Calculated properties

crystal & space group & case & theory & remark & result \\
\hline
calcium difluoride & No. 225 & Cu_{i} & r2SCAN with HSE06 band edges & - & zero-phonon line (ZPL) for electron capture at q = +2 6.45 eV; reorganization energy for electron capture by the q = +2 defect 2.21 eV; mean phonon energy Eph for capture of an electron by the +2 charge state 47 meV; lower bound on the HR factor for electron capture at charge +2 46.6; classical energy barrier to non-radiative electron capture by the defect in charge state +2 2.03 eV; emission peak energy for radiative electron capture in charge state +2 4.24 eV \\
Sm3Ir2Si2(100) surface & No. 63 & top layer Sm3Ir2Si2, then Sm3Ir2Si2 & DFT-r2SCAN & - & E_surf 1.7 J/m2 \\
ordered W0.5Mo0.5S2 & No. 187 & Re_{Mo}, growth conditions most conducive to defect formation & r2SCAN+rVV10 with HSE06 band edges & - & formation energy at the VBM for charge state +1 0.11 eV; formation energy at the VBM for charge state 0 1.02 eV; formation energy at the VBM for charge state -1 2.48 eV \\
CuAl2-type Ta2Ni & - & interchange of one Ni atom and one Ta atom, charge: 0 & DFT-r2SCAN & - & energy required to interchange two atoms on nearby lattice sites 2.65 eV \\
YBiO4 & No. 13 & neutral Va_{Y}, yttrium-rich environment & DFT-r2SCAN & - & formation energy before relaxation 17.08 eV; total magnetic moment change ΔM 1 μ_B \\
pseudowollastonite (CaSiO3) & C2/c & P on Si's site, site 8f at 0.21 0.46 0.12 & DD-RSH-CAM & - & ε(1+/1−) − Ev 6.78 eV; Ec − ε(1+/1−) 2.15 eV \\
diamond cubic elemental silicon & - & Ag_{i}, growth conditions most conducive to defect formation & r2SCAN with HSE06 band edges & - & formation energy at the VBM for charge state +1 1.85 eV; formation energy at the VBM for charge state 0 2.97 eV \\
CsLa2CuSe4(130) surface & No. 63 & top layer a half-occupied layer of Cu, then Cs, from the bulk band edges & r2SCAN+rVV10 & - & ionization potential 4.2 eV \\
LaMg2NbN4 & No. 31 & C_{N}, on the 2a site, fractional coordinates 0, 0.14, 0.53 & DFT-HSE06 & further charges may be stable & ε(3+/0) − Ev 1.16 eV; Ec − ε(3+/0) 2.34 eV; ε(0/1−) − Ev 1.37 eV; Ec − ε(0/1−) 2.14 eV \\
alpha-aluminum(III) oxide & No. 167 & C_{Al}–N_{O} center & PBE0 & C_Al–N_O(-4) has rearranged away from the named sites; C_Al–N_O(-4) may not be converged; C_Al–N_O(-6) can rearrange into a lower defect; C_Al–N_O(-6) has rearranged away from the named sites; some electrons of C_Al–N_O(-6) may be the host's own; C_Al–N_O(-6) may not be converged; the host may rearrange around C_Al–N_O(-6); the host may rearrange around C_Al–N_O(-4) & ε(4−/6−) − Ev 8.31 eV \\
Hf4TaC5(0001) surface & No. 166 & top layer a half-occupied layer of Ta, then C & DFT-r2SCAN & - & mean of the two principal surface stresses (tension positive) -2.9 N/m \\
CuMnHfSe4(011) surface & No. 74 & top layer a half-occupied layer of Mn, then Cu & DFT-r2SCAN & - & local magnetic moment of the topmost Mn atoms 4.11 μ_B \\
Pd2TiIn(110) surface & No. 225 & top layer Pd2TiIn, then Pd2TiIn & DFT-r2SCAN & - & mean of the two principal surface stresses (tension positive) 2.3 N/m \\
monoclinic hafnium(IV) oxide & No. 14 & In_{Hf}–F_{i} center & DFT-HSE06 & In_Hf–F_i can rearrange into a lower defect; shallow levels aren't counted & most negative stable charge state -2 e \\
Y5Zr3Ni16As12(21-30) surface & No. 189 & top layer Y, then Zr and, on the other side, top layer YAs, then YNi & DFT-r2SCAN & - & averaged surface energy E_surf 1.59 J/m2; mean tensile surface stress averaged over in-plane directions 0.6 N/m \\
La2Ti2O7 & P21 & F on O's site, site 2a at 0.4 0.76 0.06 & DFT-HSE06 & further charges may be stable & emission linewidth at room temperature for hole capture by the 0 charge state 0.71 eV \\
germanium diphosphide & No. 55 & H_{i} & r2SCAN+rVV10 with HSE06 band edges & further charges may be stable & zero-phonon line for hole capture in charge state -1 1.13 eV; lattice relaxation energy for hole capture by the -1 charge state 0.61 eV; peak emission energy Eem for hole capture at charge -1 (if radiative) 0.51 eV; emission linewidth at room temperature for hole capture by the -1 charge state 0.44 eV \\
cubic BAs & F-43m & vacancy of As next to interstitial H & DFT-r2SCAN & v_As–H_i(0) can rearrange into a lower defect; v_As–H_i can rearrange into a lower defect; v_As(0) can rearrange into a lower defect & pairing energy (isolated defects minus complex) for (Va_{As}–H_{i})⁰ from Va_{As}⁰ + H_{i}⁰ 3.66 eV \\
TiCrAs2(10-10) surface & No. 164 & top layer As, then Cr & DFT-r2SCAN & - & mean of the two principal surface stresses (tension positive) 0.4 N/m \\
rhombohedral diantimony tritelluride & - & Cr_{i} & DFT-HSE06 & further charges may be stable & zero-phonon line (ZPL) for electron capture at q = +2 0.26 eV; reorganization energy for electron capture by the q = +2 defect 0.09 eV; mean phonon energy Eph for capture of an electron by the +2 charge state 12 meV; lower bound on the HR factor for electron capture at charge +2 7.6; classical energy barrier to non-radiative electron capture by the defect in charge state +2 0.08 eV; emission peak energy for radiative electron capture in charge state +2 0.17 eV \\
layered perovskite calcium pyroniobate(100) surface & No. 4 & top layer O, then Nb, O and NbO, from the bulk band edges & DFT-HSE06 & - & ionization potential 7.3 eV \\
ZrMnRh2 & P4/mmm & (111) surface, ending in ZrMnRh2 over ZrMnRh2 & DFT-r2SCAN & - & mean of the two principal surface stresses (tension positive) 2.1 N/m \\
Zr6In2N(110) surface & No. 225 & top layer 4 Zr, then Zr2In2N and, on the other side, top layer Zr2In2N, then 4 Zr & DFT-r2SCAN & - & averaged surface energy E_surf 1.81 J/m2; mean tensile surface stress averaged over in-plane directions 1.6 N/m \\
zinc-blende gallium monoarsenide & - & In_{Ga}–Se_{As} center & DFT-HSE06 & shallow levels aren't counted & only thermodynamically stable charge state 1 e \\
molybdenite (moly disulfide) & No. 194 & C_{i}, growth conditions most conducive to defect formation & r2SCAN+rVV10 with HSE06 band edges & - & formation energy at the VBM for charge state +2 4.40 eV; formation energy at the VBM for charge state +1 4.01 eV; formation energy at the VBM for charge state 0 3.70 eV; formation energy at the VBM for charge state -1 4.38 eV; formation energy at the VBM for charge state -2 5.48 eV \\
RhSbSe & No. 198 & Va_{Se} & r2SCAN with HSE06 band edges & - & zero-phonon line (ZPL) for electron capture at q = +1 0.79 eV; reorganization energy for electron capture by the q = +1 defect 0.21 eV; mean phonon energy Eph for capture of an electron by the +1 charge state 11 meV; lower bound on the HR factor for electron capture at charge +1 19.1; classical energy barrier to non-radiative electron capture by the defect in charge state +1 0.41 eV; emission peak energy for radiative electron capture in charge state +1 0.58 eV \\
Rh3Bi2Te2 & No. 12 & - & r2SCAN+rVV10 & - & interlayer spacing in the crystal 6.72 angstrom; minimum interlayer atom–atom distance 3.68 angstrom \\
Heusler Ni2HfAl(100) surface & No. 225 & top layer 2 Ni, then HfAl and, on the other side, top layer HfAl, then 2 Ni & DFT-r2SCAN & - & averaged surface energy E_surf 2.46 J/m2; mean tensile surface stress averaged over in-plane directions 3.0 N/m \\
zinc-blende CdTe & F-43m & In on Cd's site next to In on Cd's site & DFT-r2SCAN & - & pairing energy (isolated defects minus complex) for (In_{Cd}–In_{Cd})²⁺ from In_{Cd}¹⁺ + In_{Cd}¹⁺ -0.29 eV \\
TbPdIn(10-10) surface & No. 189 & top layer In, then Pd & DFT-r2SCAN & - & WF 4.2 eV \\
Mg4P6N12S & No. 217 & N_{S} & DFT-HSE06 & - & ε(0/1−) − Ev 1.82 eV; Ec − ε(0/1−) 4.53 eV \\
brownmillerite-type Sr2In2O5 & - & Va_{Sr} & r2SCAN with HSE06 band edges & further charges may be stable & PL FWHM (300 K, electron capture, initial charge -1) 0.55 eV \\